Simulation summary

orthorhombic Li1 Mg1 O4 V1 in #63; PET-OMAD-S+D3(BJ) (machine-learned potential); lowest optical-branch frequency at the BZ center (negative for an imaginary mode): 104.0 1/cm